DFT results

1. (112̄0)-oriented YLaP₂ surface [R3̄m, no. 166], 10.2 Å thick layer: r2SCAN+SOC work function φ 3.53 eV
2. (001)-oriented wolframite-type MoZnO₄ surface, 9.7 Å thick layer: DFT (r2SCAN) electron affinity 4.94 eV
3. (100)-oriented Ga₅As₂Sb₃ surface [I4̄m2, no. 119], 4.2 Å thick layer: DFT (r2SCAN) computed electronic band gap 0.99 eV
4. Nb₄AsP₃ [Pm, no. 6], lead-for-arsenic substitution (site 2 of 2), sublattice concentration 1/4: r2SCAN+rVV10 substitutional energy 3.51 eV
5. Sc2Mn3Zn3Cd [Cm]: r2SCAN+rVV10 V/N 14.8 Å3/atom
6. (100)-oriented IrRu₃ surface [Pmmn, no. 59], 6.4 Å thick layer: MACE-MPA-0 (machine-learned potential) E_surf 2.70 J/m²
7. GeS₂O₈ [C2/m, no. 12], phosphorus-for-oxygen substitution (site 2 of 3), sublattice concentration 1/24: rVV10 substitutional energy 4.35 eV
8. LaNi2BiSb [P4/nmm]: MACE-MPA-0 (machine-learned potential) lowest Γ-point phonon frequency excluding acoustic modes (imaginary reported as negative) -51.06 1/cm
9. AlGa₃NAs₃ [Pmm2, no. 25], neutral arsenic vacancy (site 2 of 3), 32-atom supercell, referenced to the pure elements: mBEEF (remark: doubtful: it includes the strain energy of another functional's geometry) defect formation energy 2.57 eV
10. SnAl₁₇Sr₁₈Si₃₆ [R3m, no. 160]: DFT-PBEsol density of states within about 0.4 eV of the Fermi energy 0.236 states/eV per atom
11. BaMg2Ge2 [I4/mmm], (100) surface, 6.9 Å film: DFT (r2SCAN) work function φ 3.54 eV
12. Rb2SrSn2Se4 [C2/m]: DFT (r2SCAN) formation energy from the elements -1.23 eV per atom
13. PdRh₃Y₄ [P4/mmm, no. 123], neutral rhodium vacancy (site 1 of 3), 32-atom supercell: rev-vdW-DF2 density of states within about 0.4 eV of the Fermi energy 0.522 states/eV per atom
14. Cr₄Nb₃TaB₈ [Cm, no. 8]: MACE-MPA-0 (machine-learned potential) V/N 10.0 Å3/atom
15. Ru4Ir5 [I4/mmm], (110) surface, 11.4 Å film: DFT (r2SCAN) density of states within about 0.2 eV of the Fermi energy 1.132 states/eV per atom
16. Al₂Ga₄P₃Sb₃ [P3m1, no. 156], germanium-for-gallium substitution (site 2 of 4), sublattice concentration 1/12: DFT (r2SCAN) (remark: doubtful) substitutional energy 1.19 eV
17. (112̄0)-oriented AlZr₂N surface [R3̄m, no. 166], 8.0 Å thick layer: optPBE-vdW computed electronic band gap 0.00 eV
18. InAlBSb3 [Imm2]: DFT (r2SCAN) cell parameter a 4.182 angstrom, lattice parameter b 4.200 angstrom, length of lattice vector c 18.56 angstrom, density ρ 5.274 g/cc, mean nearest-neighbour (NN) spacing 2.550 angstrom, closest atom–atom distance 2.422 angstrom
19. (110)-oriented AuGeP₂ surface [I4̄2d, no. 122], 9.8 Å thick layer: r2SCAN+SOC work function φ 5.18 eV
20. W₆Ta [R3̄, no. 148]: EAM (force field) V/N 16.1 Å3/atom
21. MgCN₂, (112̄0)-cut slab, around 8 angstroms thick, outermost magnesium swapped out for zinc: DFT-PBEsol electron affinity 2.72 eV
22. Mo₃Ta₂ [R3̄m, no. 166]: OFR2 (remark: doubtful: it includes the strain energy of another functional's geometry) formation energy from the elements -0.17 eV per atom
23. InBa₂Te₄ [P2₁/m, no. 11], neutral indium-on-tellurium antisite (site 2 of 3), 28-atom supercell, referenced to the pure elements: DFT-PBEsol (remark: doubtful: the k-mesh, or the interpolation on it, may be too coarse) defect formation energy 1.79 eV
24. AlScN₂ [P3m1, no. 156]: optB88-vdW computed electronic band gap 3.08 eV
25. Ca₄Sr₂Ba [P3m1, no. 156]: hybrid DFT (HSE06) density of states within about 0.2 eV of the Fermi energy 0.968 states/eV per atom
26. SrMg6La5 [Immm]: DFT-PBEsol bulk modulus B 34 GPa
27. Ga₁₀PdSr₂ [I4/mmm, no. 139]: vdW-DF2 (remark: doubtful: it includes the strain energy of another functional's geometry) formation energy from the elements -0.27 eV per atom
28. NbTaY₂N₄O₂ [C2, no. 5]: hybrid DFT (HSE06) computed electronic band gap 1.99 eV
29. Ag₄SSe [P4mm, no. 99], lead-for-silver substitution, sublattice concentration 1/16: DFT-PBEsol (remark: doubtful: the moment doesn't fit the electron count, so bands are partly filled on this k-mesh) net magnetic moment of the simulation cell (spin only) 0.777 μ_B, highest spin moment of any atom 0.118 μ_B
30. (101)-oriented gamma-CuTi-type AgTi surface, 5.4 Å thick layer: hybrid DFT (HSE06) (remark: doubtful: it includes the strain energy of another functional's geometry) E_surf 1.71 J/m²
31. AlY₃O [Pm3̄m, no. 221], neutral aluminum-on-yttrium antisite, 40-atom supercell, referenced to the pure elements: MACE-MPA-0 (machine-learned potential) defect formation energy 1.48 eV
32. NiBa₃O₄ [R3̄c, no. 167], cesium-for-barium substitution, sublattice concentration 1/12: WC (remark: doubtful: it includes the strain energy of another functional's geometry) substitutional energy 3.02 eV